Calculated properties

Compound; Space group; System; Theory; Remark; Result
the reaction Mo(CH2CHCH2)Cp(CO)2* → Mo(CH2CHCH2)(CO)2* + (Cp)* on Mo(110) precovered with 11.4 H per nm²; -; 1.75 nm² cell; RPBE//rev-vdW-DF2; "a lower path may have been missed; only an estimate, as no saddle converged; DFT didn't follow the whole path"; apparent activation energy relative to the gas-phase reactant 3.31 eV
2H-aluminium nitride; -; iron-for-aluminum substitution (Fe_Al), net charge: +1, number of unpaired electrons: 4; HSE06; one k-point may split these falsely by several percent; "on-site spring constant k_min of iron in the most compliant direction 17.6 eV/Å²; intermediate principal value of the onsite force-constant tensor Φ_ii of the iron atom 21.9 eV/Å²; on-site force constant of Fe along the stiffest direction 22.0 eV/Å²"
amorphous Ga-Zn oxide (Ga:Zn = 5:1); -; "Ga atom (bonded to 5 O; 3.60 Å from the defect) at an O vacancy (charge 0; the missing O was bonded to 3 Ga; nearest metals Ga at 1.4 Å, Ga at 1.5 Å, Ga at 2.1 Å, Ga at 3.2 Å and Ga at 3.3 Å)"; r2SCAN; "not checked against measurements; a learned potential made the glass; with the core hole its sign may differ"; "initial-state Ga 1s core-level shift (CLS) from the mean Ga binding energy in the defect-free film 0.09 eV; Ga 1s binding energy shift in the initial-state approximation, relative to the same atom without the defect 0.07 eV"
aqueous [Ti(C₂O₄)(OH)₃(H₂O)]⁻ ion; -; "distorted octahedral, singlet, ligand bound by 2 carboxyl O; ligand, in any protonation state: oxalate"; B3LYP-D4/C-PCM with no outer waters; -; "Ti–O(carboxy) bond length, shortest 2.068 Å; longest Ti–O(carboxyl) bond length 2.078 Å; min. bond length (Ti-OH) 1.841 Å; d_max(Ti–OH) 1.849 Å; r(Ti–O_water) 2.314 Å"
B2 on Si-terminated CoSi₂(111); -; -; rev-vdW-DF2; this method missed its lab check; formation energy w.r.t. BH₃(g) + H₂(g) -1.19 eV
Rh(cod)Cp adsorbed on Rh(111) precovered with 5.1 H per nm²; -; 1.57 nm² cell, cod: 1,5-cyclooctadiene; RPBE//rev-vdW-DF2; the same calculation in rev-vdW-DF2 missed its lab check on clean surfaces; "formation energy (against Rh(cod)Cp(g)) 0.29 eV; adsorption energy difference from the bare surface (positive if weaker) 0.11 eV"
BCl₃ on the bare InP(110) surface; -; not dissociated, surface concentration 0.68E14 cm-2; RPBE-D3//r²SCAN+rVV10; the same calculation in r2SCAN+rVV10 missed its lab check; adsorption energy, negative when adsorption is favourable -1.22 eV
wurtzite zinc monoxide; -; fluorine-vacancy pair (F_O–Vac_Zn), lowest-energy structure taken separately for each charge; DD-r²SCAN; not checked against measurements; "(0/-) defect level above the top of the valence band 1.27 eV; pressure coefficient of the (0/-1) transition level relative to the valence band maximum -13 meV/GPa; d[E_C − ε(0/-1)]/dP 28 meV/GPa"
cleavage of free Mo(CO)(NH₃)⁺ into Mo(CO) and NH₃ with the charge remaining on Mo(CO); -; -; ωB97M-V//ωB97X-D3(BJ); not checked against measurements; ΔE_diss(0 K) 1.99 eV
H adatom on F-terminated Si(100)(2×1), both atoms of each dimer bearing one F; -; adsorbate surface density 0.85 × 10¹⁸ m⁻²; r²SCAN+rVV10; a bond of the surface opens; "deformation energy of the substrate 2.07 eV; interaction energy of the deformed adsorbate and surface -3.53 eV; ΔE_c,nl on adsorption (nonlocal dispersion term) -0.05 eV; change in zero-point vibrational energy on adsorption 0.22 eV; harmonic wavenumber of the highest-frequency adsorbate mode 2154 1/cm"
(001)-oriented germanium (2×1 surface, bare apart from the active site); -; band of the Ge-H stretch of GeH bonded to three Ge (one mode per cell) at the reacting site before the step I* + H* → HI(g) (at facing atoms of two dimer rows (Ge-I and Ge-H)), cell covering 2.6 square nanometres; PBEsol; "not checked against measurements; rough, from few k-points"; in-plane infrared intensity I_x + I_y per cell 17 km/mol
coherent, periodic (110) multilayer of perovskite-phase SrTiO₃ and CaTiO₃; -; periodic 1/1 stack of cation planes, vanishing stress tensor, sp. gr. P42mc; r²SCAN+rVV10; not checked against measurements; "O character of the VBM 0.96; fractional contribution of titanium to the conduction band edge 0.94"
baddeleyite-type hafnium(IV) oxide; -; interstitial tantalum atom (Taᵢ), charge +2, spin 1/2, about C1 symmetry, nucleus: Hf with 7 O at 2.05 to 2.25 Å, 3.83 Å from the atom with the most spin; PBEsol on HSE06 geometries; -; Voronoi spin population of the atom 0.003 electrons
alpha-quartz silicon(IV) oxide; P3₂21; sulfur-hydrogen pair (S_O–Hᵢ), charge +1, atom: Si with 3 O at 1.59 to 1.60 Å and 1 S at 2.19 Å, 2.2 Å from the defect; r²SCAN ΔSCF; "such values missed their lab check; the frozen core may make Si's shifts 10 to 20% too large"; "Si 2p core-electron binding energy shift (ΔCEBE) relative to the pristine lattice 1.10 eV; initial-state Si 2p binding-energy shift with respect to the pristine crystal 1.47 eV; core-hole screening component of the silicon 2p XPS chemical shift vs. the defect-free crystal -0.37 eV"
gas-phase dissociative electron attachment e⁻ + NEt2 → NEt + C2H5⁻; -; parent molecule: diethylaminyl radical; r²SCAN-D4//ωB97X-D3(BJ); not checked against measurements; thermodynamic threshold energy at 0 K 3.36 eV
wurtzite Al0.75Sc0.25N with Zr on 12.5% of the cation sites and compensating vacancies on 4.17% of the cation sites; -; stress-free, one quasi-random Al28Sc12Zr6N48 cell, single domain; r2SCAN; not checked against measurements; "piezoelectric coefficient e33 2.88 C/m2; piezoelectric coefficient e31 -0.59 C/m2; piezoelectric coefficient e15 -0.17 C/m2; e31,f piezoelectric coefficient of a substrate-clamped film -2.35 C/m2"
gas-phase DI channel e⁻ + RuClBr → 2e⁻ + RuCl⁺ + Br; -; -; B2GP-PLYP-D3(BJ)//ωB97X-D3(BJ); not checked against measurements; thermodynamic threshold energy at 0 K 11.56 eV
the transition state of the gas-phase reaction Si(OCH3)3(CH2CH2CH3) + Si(OH)(CH3)(OSiH3)2 → Si(CH3)(OSiH3)2(OSi(OCH3)2(CH2CH2CH3)) + CH3OH; -; "singlet path; second reactant: a molecular model of a silanol beside a methyl; surface modeled: a low-k organosilicate"; ωB97X-D3(BJ); -; "breaking Si–O bond length 1.82 Å; Mayer bond index of the breaking Si···O bond 0.78; breaking H–O bond length 1.26 Å; Mayer bond index of the breaking H···O bond 0.36; bond-forming Si···O distance 1.95 Å; Mayer bond order of the forming Si-O bond 0.66"
post-abstraction complex for RhF₆ + CH₃ → RhF₅ + CH₃F (gas phase); -; spin multiplicity 3; ωB97X-D3(BJ); -; "distance between the Rh and F atoms whose bond is broken in the reaction 2.12 Å; Mayer bond order of the reaction's scissile Rh–F bond 0.27; C–F distance (bond formed in the reaction) 1.44 Å; Mayer bond order for the carbon–fluorine bond established in the course of the reaction 0.71"
a-In-Ga-O (cation ratio In:Ga = 1:2); -; O atom (bonded to 3 Ga at 1.84 to 2.07 Å), defect-free, melt-quenched sample 1; LAK on r²SCAN geometries; "such values missed their lab check; a learned potential made the glass"; ¹⁷O QCC (C_Q) -5.49 MHz
aqueous conversion of [TiO(H2O)5]²⁺ (octahedral, singlet) to [TiO(H2O)6]²⁺ (pentagonal bipyramidal, singlet); -; water gained or lost referenced to the liquid; ωB97M-V/SMD//B3LYP-D4 with 12 explicit outer waters and a learned potential's vibrations; "not checked against measurements; unsure by about 10 kJ/mol"; standard Gibbs free energy change at 25 °C 41.0 kJ mol⁻¹
HfZrO4; Pc; Co migration by the interstitial mechanism, an ordered alloy, path: the lowest for long-range travel along one line, charge 0; PBEsol; not checked against measurements; E_m 1.67 eV
gas-phase reaction PbMe2 → PbMe + Me; -; -; ωB97M(2)//PBE0-D3(BJ); spin-orbit coupling is treated only roughly; enthalpy of bond dissociation at 298 K 182.6 kJ mol⁻¹
gaseous [InI3]2; -; name: indium triiodide dimer; binary-encounter-Bethe (BEB) theory on Hartree-Fock orbitals with an ωB97M-V threshold; not checked against measurements; "total electron ionization cross section at 10 eV 0.189 Å²; total electron ionization cross section at 12 eV 2.95 Å²; total electron ionization cross section at 15 eV 9.80 Å²; total electron ionization cross section at 20 eV 19.1 Å²; total electron ionization cross section at 30 eV 29.1 Å²; total electron ionization cross section at 50 eV 35.4 Å²"